First-principles data

Rh4In3Sn [I4/mmm]
functional: DFT-r2SCAN
calculated SOC-corrected band gap: 0.00 eV

Ca3Y3ScSe8 [R-3m, No. 166]
functional: r2SCAN+rVV10
zz component of the Ca electric-field-gradient tensor in its principal axis system: -0.40 ×10²¹ V/m²
asymmetry parameter η of the Ca EFG tensor: 0.47
Ca quadrupolar coupling constant CQ (absolute value): 0.390 MHz
highest nuclear quadrupole resonance frequency of calcium: 0.082 MHz
zz component of the Y electric-field-gradient tensor in its principal axis system: 1.14 ×10²¹ V/m²
asymmetry parameter η of the Y EFG tensor: 0.52